Computed values

amorphous InGaZnO_x (In/Ga/Zn molar ratio 1/3/6), O atom (bonded to 2 Ga and 1 Zn; 2.80 Å from the defect) at an O vacancy holding one H (charge -1; as H on metal; the missing O was bonded to 1 Ga and 3 Zn; nearest metals Zn at 1.7 Å, Ga at 1.8 Å, Zn at 2.1 Å, Zn at 2.1 Å and Ga at 3.4 Å); r²SCAN (remark: such values missed their lab check; a learned potential made the glass; it may ionize in a larger cell; metals trap two of the electrons, and in HSE06 such forms are almost never as stable as charge +1); electric quadrupole coupling constant C_Q of the O-17 nucleus 5.23 MHz; electric field gradient asymmetry parameter 0.29
InMe3 adsorbed on GaN(0001), with three F for every four top Ga atoms, coverage 0.95 per nm², reacted: split into InC2H6 (on F and Ga) and CH3 (on Ga), 1 In-C bond opened; r2SCAN+rVV10 (remark: not checked against measurements; the slab has an unscreened polarization field); adsorption energy of the reacted state relative to the gas-phase molecule (negative if exothermic) -3.82 eV
ordered Mg0.75Cd0.25Te (space group #215), point defect B_Te, ordered phase of the alloy; DD-RSH-CAM; ZPL energy for hole capture by the -1 charge state 1.74 eV; structural relaxation energy after a defect of charge -1 captures a hole 0.50 eV; mean phonon energy of the q → q + 1 hole-capture transition with q = -1 27 meV; lower bound on the Huang–Rhys factor S for hole capture in charge state -1 18.2; classical hole capture barrier from the configuration coordinate diagram (initial charge -1) 0.77 eV; vertical emission energy for radiative hole capture by the -1 state 1.24 eV
amorphous InGaZnO_x (In/Ga/Zn molar ratio 2/1/1), Zn atom (bonded to 4 O at 1.89 to 2.00 Å), defect-free, melt-quenched sample 8; r²SCAN (remark: such values missed their lab check; a learned potential made the glass); C_Q(⁶⁷Zn) -16.1 MHz; electric field gradient asymmetry parameter 0.56
amorphous InGaZnO_x (In/Ga/Zn molar ratio 1/2/1), O atom (of a hydroxyl; neighbours Ga at 1.87 Å (which has 4 O), Zn at 2.02 Å (4 O); H at 0.970 Å; 0.97 Å from the defect) at interstitial H (charge +1; as a hydroxyl; nearest metals Ga at 2.5 Å, Zn at 2.5 Å, Zn at 2.6 Å, In at 2.8 Å and Ga at 3.0 Å); HSE06 on r2SCAN geometries (remark: such values missed their lab check; a learned potential made the glass; the sign means little, as η is near 1); electric quadrupole coupling constant C_Q of the O-17 nucleus 7.27 MHz; electric field gradient asymmetry parameter 0.95
Al3Sc (space group Pm-3m), free-standing 2.53 nm diameter [100] nanowire, 120 atoms per repeat, as Al90Sc30, 300 K, current along the wire; RPBE on rescaled r2SCAN geometries (remark: not checked against measurements); ballistic conductance 23.8 G₀; ballistic Landauer conductance per cross-sectional area G/A 0.360 ×10¹⁵ S/m²; bulk-normalized ballistic conductance per area 0.627; fraction of bulk conductivity at the same constant scattering time 0.361
Y diffusion along the coincidence interface of Rh(111) with O-terminated α-quartz SiO2(0001), matched at 13:4 surface cells, rotated by 13.9°, SiO2 strained by -1.5% and -1.5%; r²SCAN (remark: this method missed its lab check; an idealized interface); E(substitutional Y) − E(most stable Y state there) 0.04 eV; substitutional yttrium–rhodium vacancy pair energy relative to the most stable yttrium state there 0.00 eV
Mo(321) precovered with 7.2 C per nm², with adsorbed Mo(N(CH3)2)3, lateral cell area: 1.67 nm²; r2SCAN+rVV10//rev-vdW-DF2 (remark: the same calculation in rev-vdW-DF2 missed its lab check on clean surfaces; the surface itself rearranges); energy of formation from Mo(s), CH4(g), NH3(g) and H2(g) 2.80 eV; change in adsorbate binding energy from the clean surface (positive = weakened, negative = strengthened) -0.13 eV
the gas-phase reaction Al(CH3CH(CH3)O)(CH3)2 + Si(OH)3(Si(OH)3) → Al(CH3CH(CH3)O)(Si(OH)3)(CH3) + Si(OH)3(CH3), second reactant: a molecular model of an oxygen vacancy, which is an Si-Si bond; surface modeled: silica; CCSD(T)//ωB97X-D3(BJ) (remark: not checked against measurements; the pair has a much lower bound form, so the molecule may stay on the site instead); ΔH_rxn at 298 K -11.6 kJ/mol
monoclinic HfO2 (space group P21/c), Sc on Hf's site next to W on Hf's site, charge -1, spin 1, about C1 symmetry, nucleus: Hf with 7 O at 2.05 to 2.25 Å, 3.41 Å from the atom with the most spin; DD-PBE0 on HSE06 geometries; net spin within the atom's Voronoi cell 0.005 electrons
tetragonal (P42/nmc) HfO2 co-doped with Y on 6.25% and Gd on 6.25% of the cation sites, with compensating vacancies on 3.12% of the O sites, stress-free, Hf28Y2Gd2O62 SQS supercell, one configuration; r²SCAN (remark: the same calculation in r2SCAN+rVV10 missed its lab check; the tetragonal cell is distorted, and is tetragonal only on average); energy relative to the polar o-phase (Pca2_1) -9.2 meV per formula unit
wet-chemical oxidation of the Ge-Si bond in SiGe (Ge(OH)3-SiH3 cluster) by F⁻-containing aqueous H2O2, multi-step oxidation pathway, 3 extra explicit waters, 1 mol L⁻¹ pre-associated etchant; PBE0-D3(BJ)/SMD//B3LYP-D4 (remark: this method missed its lab check); relative Gibbs energy of the pre-reactive complex (25 °C, separated reactants as zero) 4.4 kJ/mol; ΔG‡(TS1) vs. separated reactants (Si–F formation, 25 °C) 39.7 kJ/mol; ΔG for forming the first intermediate from the separated reactants at 25 °C, prior to bond cleavage 18.3 kJ/mol; Gibbs energy at 25 °C of the second transition state, where the germanium–silicon bond breaks, referenced to infinitely separated reactants 31.8 kJ/mol; free energy of INT2 (bond broken, no replacement group bound) with respect to the isolated reactants at 25 °C -6.7 kJ/mol; relative Gibbs energy of TS3 at 25 °C (Si-O bond formation and H transfer, separated reactants = 0) 9.1 kJ/mol
θ-aluminum oxide, point defect F_O, O site with Al coordination number 3 and average bond distance 1.79 Å, supercell moment 1 μB for charge 0, 0 μB for charge -1, metastable atomic arrangement for charge -1; DD-r2SCAN (remark: one charge is never the lowest (negative U); such barriers missed their lab check, and real ones can be far lower); classical electron-capture energy barrier from the crossing of the configuration-coordinate curves, initial charge 0 0.03 eV; Marcus electron-capture barrier, q = 0 0.03 eV
water-solvated [NbO(H3SiO4)2(OH)(H2O)2] complex, distorted octahedral, singlet, ligand bound by 2 O, protonated at O ×6; ligand, in any protonation state: silicate; ωB97M-V/SMD//B3LYP-D4 with no outer waters; lowest Wiberg bond order from Nb to the ligand's O 0.70; highest Wiberg bond order from Nb to the ligand's O 0.78; Nb–O(oxo) WBI 1.83; Wiberg index for the niobium–hydroxide bond 0.73; minimum niobium–water Wiberg bond index 0.15; max. WBI(Nb–OH2) 0.30
HN(CH3)2 on (010)-oriented NiSi with a mixed Ni/Si terminating layer (crystal axes chosen so that b < a < c); detailed balance with unit sticking on r2SCAN+rVV10//rev-vdW-DF2 (remark: the same calculation in rev-vdW-DF2 missed its lab check on binding energies); log10 of the desorption rate constant in s⁻¹ at 200 °C 0.4; log10 of the desorption rate constant in s⁻¹ at 300 °C 3.3; log10 of the desorption rate constant in s⁻¹ at 400 °C 5.3
gaseous TiCl4(AsH3), name: (arsine)tetrachlorotitanium; G0W0@ωB97X-D3(BJ)//ωB97X-D3(BJ) (remark: not checked against measurements); ionisation energy of occupied level 7, counted from the highest, degenerate levels grouped 13.9 eV; ionisation energy of occupied level 8, counted from the highest, degenerate levels grouped 14.4 eV; ionisation energy of occupied level 9, counted from the highest, degenerate levels grouped 21.9 eV; ionisation energy of occupied level 10, counted from the highest, degenerate levels grouped 24.6 eV; ionisation energy of occupied level 11, counted from the highest, degenerate levels grouped 25.1 eV